When zinc-blende CdTe [F-43m] (+0.75% biaxial strain in the (001) plane) is calculated with r²SCAN, the crystal density is 5.625 g cm⁻³, the average nearest-neighbor distance ⟨dNN⟩ is 2.844 angstrom, the minimum first-shell distance around Te is 2.844 angstrom, the longest Te bond length in the first coordination shell is 2.844 angstrom and the lattice strain perpendicular to the (001) planes is -1.027 %. Experimentally, unstrained CdTe (F-43m) has a density of 5.86 g/cm³ (300 K).
We ran PBEsol on rock-salt AgCl [Fm-3m, no. 225] (-0.75% [110] uniaxial strain) (remark: doubtful) and found that its mh* (harmonic average over directions) is 0.627 m0.
We ran GW (G₀W₀@PBE) on ordered In0.2Ga0.8As [I-4, no. 82] and found that its theoretical lowest direct band-gap energy E_dir is 0.988 eV. In experiments on In0.2Ga0.8As (alloy, F-43m), the band gap is 1.13 eV (film, 300 K, direct; epitaxial single crystal on (100) GaAs, n = 1e17-1e18 cm-3, electroreflectance).
We ran PBEsol on C6Si5Ti [P3m1, no. 156] (+1% [11-20] uniaxial strain) and found that its V/N is 11 Å³/atom.
When Ge4NiRu [R-3m, no. 166] is calculated with PBEsol, the V/N is 16 Å³/atom.
We ran SevenNet-l3i5 (machine-learned potential) on ordered HgS0.75Se0.25 [P3m1, no. 156] and found that its modulus of rigidity (Hill average) is 12.84 GPa, its aggregate Young's modulus Y (VRH) is 35.30 GPa, its elastic constant C11 is 64.79 GPa, its elastic constant C12 is 41.14 GPa, its elastic constant C13 is 33.94 GPa and its elastic constant C33 is 73.51 GPa.
We ran PBE on N3V2Zr [I4/mmm, no. 139] and found that its V/N is 10 Å³/atom.
We ran PBE on Si6Ta2Ti [C222, no. 21] (-2% [010] uniaxial strain) and found that its longest Si bond length in the first coordination shell is 2.826 angstrom and its avg. transverse strain εT is 0.291 %.